NiGa<sub>2</sub>S<sub>4</sub> (space group C2/m)
functional: r2SCAN+D3(BJ)
magnetic moment per atom: 0.0 μB per atom

AgAlClBr3 (space group P1)
functional: HSE06
theoretical smallest valence-to-conduction band gap at the same k-point: 4.905 eV
reciprocal of the direction-averaged inverse hole effective mass: 2.084 m_e

SrCa<sub>3</sub>Co<sub>2</sub>Ag<sub>2</sub>N<sub>2</sub> (space group Fmmm)
functional: PBEsol+DMFT
largest long-lived d-shell local moment in the paramagnetic state: 0.402 Bohr magnetons
largest instantaneous d-shell magnetic moment: 1.495 Bohr magnetons
mass enhancement factor: 1.466

HfTi<sub>4</sub>C<sub>5</sub> (space group R-3m), ε_[11-20] = +3%, uniaxial
functional: GFN1-xTB (tight binding)
volume: 10 Å^3/atom

ScPd3B (space group Pm-3m)
functional: PBEsol
mass per unit volume: 8.567 g/cm3
average nearest-neighbor distance: 2.260 Å
lattice parameter a: 4.173 Å
mean Sc-site bond distance (CN = 12): 2.951 Å

InAlCl6 (space group C2)
functional: PET-MAD-S 1.6+D3(BJ) (machine-learned potential)
remark: without LO-TO splitting
top zone-centre optical mode: 374 cm^-1

1:2 ordered perovskite Ba<sub>3</sub>MgTa<sub>2</sub>O<sub>9</sub>, at 6 gigapascals
functional: HISS
theoretical smallest valence-to-conduction band gap at the same k-point: 5.913 eV
reciprocal of the direction-averaged inverse hole effective mass: 1.191 m_e

AuHg<sub>2</sub>GaTe<sub>4</sub> (space group I-4)
functional: HSE06
theoretical band gap: 0.0 eV

Ag<sub>2</sub>MnI<sub>6</sub> (space group Fm-3m)
functional: PBEsol+SOC
theoretical band gap: 0.0 eV

Cd<sub>3</sub>Zn<sub>2</sub>STe<sub>4</sub> (space group Cm), at 1 gigapascals
functional: HSE06
lattice parameter a: 14.55 Å
b: 4.389 Å
lattice parameter c: 10.75 Å
mass per unit volume: 5.610 g/cm3
average nearest-neighbor distance: 2.599 Å
minimum distance from Te to its nearest neighbors: 2.641 Å

Ba<sub>2</sub>MoO<sub>5</sub> (space group I4mm)
functional: AM05
formation energy from the elements: -2.6 eV atom⁻¹

Hf<sub>3</sub>Si<sub>5</sub>Ge (space group C2)
functional: PET-MAD-S 1.6 (machine-learned potential)
volume: 16 Å^3/atom

Ga<sub>2</sub>Al<sub>3</sub>AsSb<sub>4</sub> (space group Cm)
functional: PBEsol
reciprocal of the direction-averaged inverse hole effective mass: 0.108 m_e

Pt<sub>2</sub>NiAgGa<sub>4</sub> (space group Pm)
functional: PBEsol
mean Ni-site bond distance (CN = 10): 2.634 Å

SrTiB<sub>4</sub> (space group P6/mmm)
functional: HSE06
mean density of states in a window of roughly ±0.2 eV centred on E<sub>F</sub>: 0.245 states/eV per atom

Sc<sub>4</sub>RhCo<sub>2</sub>Hg (space group R-3m), under biaxial strain of +1.2% in the (0001) plane
functional: HSE12
theoretical band gap: 0.0 eV